First-principles data

[DFT-PBE] Be₁₂Zr [I4/mmm, no. 139]: enthalpy of formation = -0.2 eV/atom
[revTPSS] GaNbC2 [P63mc]: calculated band gap = 0.4 eV